Crystal & System & Method & Remark & Result \\
\hline
extra O atom at an interstitial site near the amorphous HfO$_2$/amorphous InGa$_3$Zn$_2$O$_8$ interface & site in a-HfO$_2$ at 0.7 Å from interface no. 1, bound to 1 O in the +2 state and to 2 Hf plus 2 Zn in the -2 state & HSE06 & one site in one model & total spin magnetisation in charge state 0 0.00 μB; nearest-neighbor distance of the O atom, to O, charge state 0 1.454 angstrom; partial charge of the oxygen atom from intrinsic atomic orbitals, charge state 0 -0.57 e \\
V_O + H near the interface of o-HfO$_2$(100) on amorphous SiO$_2$ & d = 0.3 Å from interface 1, in the o-HfO$_2$ region & HSE06 & one site in one model; the passivant doesn't stay bonded at the defect; its depth differs with its charge & total spin magnetisation in charge state +2 1 μB; d(H–O), shortest bond of the H atom, q = +2 0.973 angstrom; partial charge of the hydrogen atom from intrinsic atomic orbitals, charge state +2 0.41 e; Hirshfeld spin moment of the Hf atom carrying the most spin, charge state +2 0.35 μB \\
interstitial O near the interface of amorphous HfO2 on amorphous In3GaZn2O8 & 5.1 Å into the amorphous HfO2 from interface 1, bonded to 2 Hf + 1 O at charge 0, bonded to 3 Hf at charge -2 & HSE06 & one site in one model & total spin magnetisation in charge state -2 0.00 μB; d(O–Hf), shortest bond of the O atom, q = -2 2.082 angstrom; partial charge of the oxygen atom from intrinsic atomic orbitals, charge state -2 -0.78 e \\
O vacancy with extra H and F, near the a-SiO$_2$/a-InGaZnO$_4$ interface & a-InGaZnO$_4$ side of interface 1, d = 2.2 Å & HSE06 & one site in one model & total spin magnetisation in charge state +2 0.00 μB \\
near-interface H interstitial in Si$_3$N$_4$/Si(111) & on the a-Si$_3$N$_4$ side, 0.8 Å from interface 2, bonds: 1 N at charge +1, 1 Si at charge -1 & HSE06 & one site in one model; the H stays a proton, with its electrons on the stack's own atoms & total spin magnetisation in charge state 0 1 μB; d(H–N), shortest bond of the H atom, q = 0 1.003 angstrom; partial charge of the hydrogen atom from intrinsic atomic orbitals, charge state 0 0.29 e; Hirshfeld spin moment of the Si atom carrying the most spin, charge state 0 0.51 μB \\
C_Si near the interface of SiO$_2$ on polar 4H-SiC faces, structure model 3 & amorphous SiO$_2$ on 4H-SiC(0001) (Si face), interface no. 1, 4.1 Å from the interface into the SiO$_2$, site with 4 O nearest neighbours & HSE06 & one site in one model & total spin magnetisation in charge state +1 1 μB; d(C–O), shortest bond of the C atom, q = +1 1.261 angstrom; partial charge of the carbon atom from intrinsic atomic orbitals, charge state +1 0.83 e; Hirshfeld spin moment of the O atom carrying the most spin, charge state +1 0.65 μB \\
near-interface V_Ge for HfO$_2$/SiO$_2$ on Si$_{0.75}$Ge$_{0.25}$(001) with the in-plane lattice constant of Si & depth 4.5 Å into Si$_{0.75}$Ge$_{0.25}$ from interface 4 (bottom Si$_{0.75}$Ge$_{0.25}$(001)/SiO$_2$ interface), bonded to 1 Ge and 3 Si & HSE06 & one site in one model & total spin magnetisation in charge state -2 0.00 μB; shortest Si-Si distance across the vacancy in charge state -2 2.60 angstrom \\
interstitial F near the interface of SiO2 on Si(001) (model 2) & 1.3 Å into the Si from interface 1, bonded to 2 Si at charge +1, bonded to 1 Si at charge -1 & HSE06 & one site in one model; its rebonding leaves an atom further out short of a bond; the defect moves or rebonds away from this site; its depth differs with its charge & total spin magnetisation in charge state -1 0.00 μB; d(F–Si), shortest bond of the F atom, q = -1 1.606 angstrom; partial charge of the fluorine atom from intrinsic atomic orbitals, charge state -1 -0.55 e \\
O on Te's site beside O on Te's site in the same plane in free-standing monolayer 2H-MoTe2 & - & HSE06 & the spin is unsure; may be a broken-symmetry spin state; such sites, shapes and spins missed their lab check & total spin magnetization for charge state -2 2 μB \\
Re_Mo+O_Se complex, two substituents on neighbouring sites, in isolated free-standing monolayer 2H-MoSe$_2$ & - & HSE06 & such sites, shapes and spins missed their lab check & total spin magnetization for charge state +1 0.0 μB; shortest Re–O interatomic distance at charge +1 2.03 angstrom; Bader charge on Re (q = +1) 0.91 e; shortest O–Re interatomic distance at charge +1 2.03 angstrom; Bader charge on O (q = +1) -1.08 e; total spin magnetization for charge state 0 1 μB \\
extra O atom at an interstitial site near the amorphous ZrO$_2$/amorphous Al$_2$O$_3$ interface & d = 5.5 Å from interface 1 into a-Al$_2$O$_3$, first shell: 2 Al / 1 O (charge 0), 4 Al (charge -2) & HSE06 & one site in one model & total spin magnetisation in charge state -2 0.00 μB; d(O–Al), shortest bond of the O atom, q = -2 1.757 angstrom; partial charge of the oxygen atom from intrinsic atomic orbitals, charge state -2 -0.90 e \\
Si(001) surface covered with Si$_2$N$_2$O & Si dangling bond (backed by three Si, a centre of the Pb family) with N in place of the Si near the interface, 0.9 angstroms inside the silicon from interface 1 & HSE06 & one site in one model & total spin magnetisation in charge state -1 1 μB; d(N–Si), shortest bond of the N atom, q = -1 1.675 angstrom; partial charge of the nitrogen atom from intrinsic atomic orbitals, charge state -1 -1.10 e; Hirshfeld spin moment of the Si atom carrying the most spin, charge state -1 0.52 μB \\
interstitial H near the interface of pseudomorphic Si on Si0.75Ge0.25(001) & 4.1 Å inside the Si$_{0.75}$Ge$_{0.25}$ from interface no. 1, bonded to 2 Si for the +1 charge state, to 1 Si for the -1 charge state & HSE06 & one site in one model & total spin magnetisation in charge state -1 0.00 μB; d(H–Si), shortest bond of the H atom, q = -1 1.635 angstrom; partial charge of the hydrogen atom from intrinsic atomic orbitals, charge state -1 -0.22 e \\
interstitial H near the SiO$_2$/Si$_{0.75}$Ge$_{0.25}$(110) interface, with the Si$_{0.75}$Ge$_{0.25}$ strained to Si & d = 0.4 Å from interface 1 into a-SiO$_2$, bonding: 1 Si (q = +1), 1 Si (q = -1) & HSE06 & one site in one model & total spin magnetisation in charge state 0 1 μB; d(H–Si), shortest bond of the H atom, q = 0 1.515 angstrom; partial charge of the hydrogen atom from intrinsic atomic orbitals, charge state 0 -0.09 e; Hirshfeld spin moment of the Si atom carrying the most spin, charge state 0 0.33 μB \\
O vacancy plus H close to the interface between SiO$_2$ and a polar face of GaN & depth 5.8 Å in a-SiO$_2$ from interface 1 with the Ga face (0001) of GaN & HSE06 & one site in one model & total spin magnetisation in charge state +1 0.00 μB; d(H–Si), shortest bond of the H atom, q = +1 1.463 angstrom; partial charge of the hydrogen atom from intrinsic atomic orbitals, charge state +1 -0.18 e \\